According to r²SCAN + spin-orbit coupling, electron carriers in beta-HfMo2O8 has a Seebeck coefficient α for a doping density of 1e+18/cm³ at 300 K of -584 μV/K, a Seebeck coefficient α for a doping density of 1e+19/cm³ at 300 K of -387 μV/K, a Seebeck coefficient α for a doping density of 1e+20/cm³ at 300 K of -203 μV/K and a Seebeck coefficient α for a doping density of 1e+21/cm³ at 300 K of -77 μV/K.
According to HSE06 + spin-orbit coupling, electrons in CoO2H [R-3m] has a Seebeck coefficient α for a doping density of 1e+18/cm³ at 300 K of -673 μV/K, a Seebeck coefficient α for a doping density of 1e+19/cm³ at 300 K of -475 μV/K, a Seebeck coefficient α for a doping density of 1e+20/cm³ at 300 K of -280 μV/K and a Seebeck coefficient α for a doping density of 1e+21/cm³ at 300 K of -112 μV/K.
According to HSE06 + spin-orbit coupling, valence-band holes in CuAsO3 [R-3] (remark: The holes are so heavy that they may hop rather than move in bands, which the calculation assumes) has a Seebeck coefficient α for a doping density of 1e+18/cm³ at 300 K of 819 μV/K, a Seebeck coefficient α for a doping density of 1e+19/cm³ at 300 K of 620 μV/K, a Seebeck coefficient α for a doping density of 1e+20/cm³ at 300 K of 422 μV/K and a Seebeck coefficient α for a doping density of 1e+21/cm³ at 300 K of 224 μV/K.
At the r²SCAN + spin-orbit coupling level, electron carriers in PtIn6Si2O9 [Fm-3m] shows a Seebeck coefficient α for a doping density of 1e+18/cm³ at 300 K of -470 μV/K, a Seebeck coefficient α for a doping density of 1e+19/cm³ at 300 K of -276 μV/K, a Seebeck coefficient α for a doping density of 1e+20/cm³ at 300 K of -108 μV/K and a Seebeck coefficient α for a doping density of 1e+21/cm³ at 300 K of -29 μV/K.